First-principles data

Q: What does r2SCAN give for an In atom (with a share of the trapped electrons; neighbours O at 2.09, 2.09 and 2.15 Å; nearest metal Ga at 2.62 Å; 3.93 Å from the defect) at interstitial H (charge -1; as a hydroxyl; nearest metals Ga at 2.2 Å, In at 2.5 Å, Zn at 2.6 Å, Ga at 2.7 Å and Ga at 2.8 Å) in amorphous InGaZnO4 cooled from the melt at 3 K/ps (remark: not checked against measurements; a learned potential made the glass; it may ionize in a larger cell; metals trap two of the electrons, and in HSE06 such forms are almost never as stable as charge +1; includes a lasting rearrangement of the glass; without the cell's charged background, about 0.2 eV higher per unit of positive charge; with the core hole its sign may differ)?
A: The initial-state indium 1s core-electron binding energy minus its mean value in the film without defects is -0.10 eV and the change in the atom's initial-state In 1s binding energy on introducing the defect is -0.50 eV.